Calculations on CdP8Te (P2, #3) with r2SCAN+rVV10 yield a magnetic moment of 0.00 μB/atom.